Computed values

Compound; Space group; Method; Theoretical energy gap [eV]
CsNbTeO6; P312; HSE06; 3.51